Simulation summary

breakdown of C2H5 already adsorbed on ruthenium (10-11) into CH3* and CH2*
functional: rev-vdW-DF2
remark: not checked against measurements
surface reaction energy ΔE, each adsorbate in its own cell: -0.52 eV